DFT results

formula	symmetry	case	functional	DOS near EF (about ±0.2 eV) [states/eV per atom]	spin polarisation in the vicinity of the Fermi level [%]	largest on-site spin moment [μB]
TiNb2V	F-43m	(110) surface, 9.0 Å film	r2SCAN	1.083	1.40	2.305